Task: estimate the r2SCAN result for the (10-11) surface of Ba2Sr6Ca3 (R-3m) (ending in Sr over Ca, Ba, Sr, Sr, Sr, Ca and Sr).
Answer: tensile surface stress averaged over directions 0.1 N/m

Task: estimate the r²SCAN+rVV10 with HSE06 band edges result for a N substitutional on O (N_O) in cubic antiperovskite K3OI (in the growth that favours it most).
Answer: formation energy with Fermi level in mid gap 2.54 eV

Task: estimate the r2SCAN result for the (011) surface plane of gunningite (ZnSO4·H2O) (terminated by O over 2 O).
Answer: surface energy 0.41 J/m2

Q: What does r2SCAN give for the (10-11) surface plane of Ba6Ga5O (No. 167) (terminated by a half layer of O over Ga)?
A: The surface energy is 0.63 J/m2.

Q: What does r2SCAN give for the (100) surface plane of ScCoGe (No. 62) (terminated by Sc over Co)?
A: The moment within spheres of topmost atoms (Co) is 0.48 μB.

Task: estimate the r2SCAN result for the (10-1) surface plane of LiSr2ReN4 (No. 11) (terminated by Li over Sr).
Answer: tensile surface stress averaged over directions 0.9 N/m

Task: estimate the r2SCAN result for the vacancy–Pt complex (V_Si–Pt_Si) in Si.
Answer: lowest energy found relative to the nearest pair (charge -2, 5.45 Å apart) 3.85 eV

Q: What does r²SCAN with HSE06 band edges give for an O substitutional on As (O_As) in CdSiAsP (No. 24) (in the growth that favours it most)?
A: The formation energy with Fermi level at valence band top (charge +1) is 1.37 eV, the formation energy with Fermi level at valence band top (charge 0) is 2.96 eV and the formation energy with Fermi level at valence band top (charge -1) is 3.49 eV.

Task: estimate the r2SCAN result for Cl on O's site next to Ge on Al's site in alpha-Al2O3 (R-3c).
Answer: transition level above valence band (+2/0) 3.92 eV, transition level above valence band (0/-1) 6.18 eV and transition level above valence band (-1/-2) 6.84 eV

Task: estimate the r²SCAN with HSE06 band edges result for a N substitutional on O (N_O) in TiO2(B) (site 4i at 0.26 0 0.15).
Answer: transition level above valence band (+3/+2) 1.22 eV and transition level below conduction band (+3/+2) 3.16 eV

Q: What does r²SCAN+rVV10 give for the (110) surface of AgInTeS (Cc) (ending in Ag over Te, from the bulk band edges)?
A: The ionization energy is 5.45 eV.

Q: What does r²SCAN+rVV10 on a learned potential's paths give for V_Cd migration in CdGa2SnAs4 (No. 121) (ion charge: 2, path: the easiest that leads in all three directions)?
A: The migration barrier in all three directions is 3.22 eV.

Q: What does r2SCAN give for the Si–P complex (Si_In–P_In) in InP?
A: The lowest energy found relative to the nearest pair (charge +3, 5.91 Å apart) is -0.34 eV.

Q: What does r²SCAN with HSE06 band edges give for a Ga self-interstitial (Ga_i) in α-GaPO4 (No. 152) (in the growth that favours it most) (remark: further charges may be stable)?
A: The formation energy with Fermi level in mid gap is 2.46 eV.

Task: estimate the HSE06 result for the (131) surface plane of Mg5ZnO6 (No. 12) (terminated by Mg5ZnO6 over Mg5ZnO6, from the bulk band edges).
Answer: ionization energy 5.91 eV

Q: What does r²SCAN+rVV10 give for IrSBr (No. 59)?
A: The layer electron affinity is 5.04 eV, the layer thickness between outermost nuclei is 5.68 Å, the layer spacing in the crystal is 7.97 Å and the shortest contact between layers is 3.74 Å.

Task: estimate the r2SCAN result for the (101) surface of ThNi2B2C (I4/mmm) (ending in Th over Ni).
Answer: work function 2.63 eV

Q: What does r²SCAN with HSE06 band edges give for a Si substitutional on P (Si_P) in wurtzite BP (No. 186)?
A: The transition level above valence band (0/-1) is 0.08 eV and the transition level below conduction band (0/-1) is 1.63 eV.

Q: What does r²SCAN+rVV10 give for a neutral S monovacancy (V_S) in La6Ge2PS3 (No. 12) (site 4i at 0.33 0 0.17, S-rich)?
A: The unrelaxed formation energy is 5.38 eV.

Q: What does r2SCAN give for the O–As complex (O_i–As_Si) in 4H-SiC?
A: The binding energy (positive if they attract) (As_Si(+1) + O_i(0) → As_Si–O_i(+1)) is 0.07 eV and the binding energy (positive if they attract) (As_Si(+1) + O_i(-2) → As_Si–O_i(-1)) is 0.72 eV.

Q: What does r²SCAN+rVV10 give for the (001) surface plane of Cu2MgSiTe3S (No. 8) (terminated by a half layer of Cu over Te, from the bulk band edges)?
A: The ionization energy is 4.74 eV.

Q: What does r²SCAN with HSE06 band edges give for a Sn substitutional on Bi (Sn_Bi) in roterbärite (BiCuPdSe3) (in the growth that favours it most)?
A: The formation energy with Fermi level at valence band top (charge 0) is 1.01 eV and the formation energy with Fermi level at valence band top (charge -1) is 1.02 eV.

Q: What does PBE0 give for Ge on Si's site next to Sn on Si's site in α-quartz SiO2 (P3221)?
A: The transition level above valence band (0/-1) is 6.48 eV.

Task: estimate the r²SCAN with HSE06 band edges result for an As substitutional on Sn (As_Sn) in Ta2FePtSn2 (No. 122) (in the growth that favours it most) (remark: further charges may be stable).
Answer: formation energy with Fermi level at valence band top (charge +1) 0.34 eV and formation energy with Fermi level at valence band top (charge 0) 1.74 eV

Task: estimate the r²SCAN on a learned potential's paths result for Ba hopping between interstitial positions in BaRu2O6 (No. 162) (ion charge: 2, path: the easiest).
Answer: migration barrier 0.60 eV

Task: estimate the r²SCAN+U result for the (10-10) surface of La3MnGa5O14 (P321) (ending in O over La, from the bulk band edges).
Answer: electron affinity 3.64 eV

Task: estimate the r²SCAN with HSE06 band edges result for a Si substitutional on B (Si_B) in KNa2BO3 (No. 59).
Answer: unpaired electrons (charge +1) 0.00, unpaired electrons (charge 0) 1 and unpaired electrons (charge -1) 0.00

Task: estimate the r2SCAN result for a neutral Cu monovacancy (V_Cu) in NiCu3 (No. 221) (Cu-rich).
Answer: unrelaxed formation energy 1.52 eV and change of net moment 0.0 μB

Task: estimate the r2SCAN result for the (100) surface plane of TiSn2O6 (No. 136) (terminated by 3 O over TiSn2, from the bulk band edges).
Answer: ionization energy 8.06 eV

Q: What does r2SCAN give for the (10-10) surface plane of La7Pd3 (No. 186) (terminated by La over 2 La)?
A: The surface energy is 0.85 J/m2.

Task: estimate the r²SCAN with HSE06 band edges result for Fe on Nd's site in matlockite-type NdOCl.
Answer: emission width at 300 K (hole capture at charge -1) 0.70 eV

Q: What does r²SCAN+rVV10 with HSE06 band edges give for a F substitutional on S (F_S) in Nb2PS10 (No. 18) (site 4c at 0.19 0.72 0.07) (remark: further charges may be stable)?
A: The zero phonon line (electron capture at charge +1) is 1.59 eV, the relaxation energy (electron capture at charge +1) is 0.49 eV, the mean phonon energy (electron capture at charge +1) is 22 meV, the lower bound on the Huang Rhys factor (electron capture at charge +1) is 22.2, the classical barrier to nonradiative capture (electron capture at charge +1) is 0.63 eV and the emission peak if radiative (electron capture at charge +1) is 1.10 eV.